Computed values

GaHf electrode on a-ZrO2 by DFT-r2SCAN (remark: a learned potential made the glass) → Φm,vac (separated metal slab) 3.78 eV, unrelaxed Wad 2.67 J m⁻²
HfTl electrode on a-Al2O3 by DFT-r2SCAN (remark: a learned potential made the glass) → Φm,vac (separated metal slab) 3.79 eV, unrelaxed Wad 0.879 J m⁻²
Hf3Zr on amorphous ZrO2 by DFT-r2SCAN (remark: a learned potential made the glass) → Φm,vac (separated metal slab) 3.57 eV, unrelaxed Wad 4.34 J m⁻²
AlCo electrode on a-HfO2 by DFT-r2SCAN (remark: a learned potential made the glass) → Φm,vac (separated metal slab) 4.18 eV, unrelaxed Wad 2.38 J m⁻²
CoMn electrode on a-ZrO2 by DFT-r2SCAN (remark: a learned potential made the glass) → Φm,vac (separated metal slab) 4.13 eV, unrelaxed Wad 2.24 J m⁻²
iridium electrode on a-Al2O3 by DFT-r2SCAN (remark: a learned potential made the glass) → Φm,vac (separated metal slab) 5.19 eV, unrelaxed Wad 1.41 J m⁻²
Zr3Cu electrode on a-Al2O3 by DFT-r2SCAN (remark: a learned potential made the glass) → Φm,vac (separated metal slab) 3.43 eV, unrelaxed Wad 3.65 J m⁻²
CoNb electrode on a-ZrO2 by DFT-r2SCAN (remark: a learned potential made the glass) → Φm,vac (separated metal slab) 3.92 eV, unrelaxed Wad 3.00 J m⁻²
Au3Si electrode on a-ZrO2 by DFT-r2SCAN (remark: a learned potential made the glass) → Φm,vac (separated metal slab) 4.85 eV, unrelaxed Wad 1.33 J m⁻²
Sb3Ru on amorphous HfSiO4 by DFT-r2SCAN (remark: a learned potential made the glass) → Φm,vac (separated metal slab) 4.47 eV, unrelaxed Wad 0.169 J m⁻²
Ta3Si on amorphous HfSiO4 by DFT-r2SCAN (remark: a learned potential made the glass) → Φm,vac (separated metal slab) 4.13 eV, unrelaxed Wad 1.60 J m⁻²
Ta3Pb on amorphous HfO2 by DFT-r2SCAN (remark: a learned potential made the glass) → Φm,vac (separated metal slab) 4.25 eV, unrelaxed Wad 0.848 J m⁻²
AlCa electrode on a-HfO2 by DFT-r2SCAN (remark: a learned potential made the glass) → Φm,vac (separated metal slab) 2.85 eV, unrelaxed Wad 2.60 J m⁻²
Sb3Zr on amorphous HfO2 by DFT-r2SCAN (remark: a learned potential made the glass) → Φm,vac (separated metal slab) 4.16 eV, unrelaxed Wad 0.876 J m⁻²
Tl3Ni electrode on a-HfO2 by DFT-r2SCAN (remark: a learned potential made the glass) → Φm,vac (separated metal slab) 3.53 eV, unrelaxed Wad 0.332 J m⁻²
nickel electrode on a-ZrO2 by DFT-r2SCAN (remark: a learned potential made the glass) → Φm,vac (separated metal slab) 4.38 eV, unrelaxed Wad 1.94 J m⁻²
Hf3Sn electrode on a-HfO2 by DFT-r2SCAN (remark: a learned potential made the glass) → Φm,vac (separated metal slab) 3.63 eV, unrelaxed Wad 3.06 J m⁻²
W3Ta electrode on a-Al2O3 by DFT-r2SCAN (remark: a learned potential made the glass) → Φm,vac (separated metal slab) 4.16 eV, unrelaxed Wad 2.92 J m⁻²
Pt3Au electrode on a-ZrO2 by DFT-r2SCAN (remark: a learned potential made the glass) → Φm,vac (separated metal slab) 5.29 eV, unrelaxed Wad 1.26 J m⁻²
Pt3Hf electrode on a-HfSiO4 by DFT-r2SCAN (remark: a learned potential made the glass) → Φm,vac (separated metal slab) 4.56 eV, unrelaxed Wad 1.19 J m⁻²
Nb3Cu electrode on a-Al2O3 by DFT-r2SCAN (remark: a learned potential made the glass) → Φm,vac (separated metal slab) 3.96 eV, unrelaxed Wad 2.09 J m⁻²
Rh3Sn electrode on a-HfO2 by DFT-r2SCAN (remark: a learned potential made the glass) → Φm,vac (separated metal slab) 4.48 eV, unrelaxed Wad 0.986 J m⁻²
Lu3Ni on amorphous HfSiO4 by DFT-r2SCAN (remark: a learned potential made the glass) → Φm,vac (separated metal slab) 2.94 eV, unrelaxed Wad 2.94 J m⁻²
Hf3Ta on amorphous HfO2 by DFT-r2SCAN (remark: a learned potential made the glass) → Φm,vac (separated metal slab) 3.53 eV, unrelaxed Wad 4.12 J m⁻²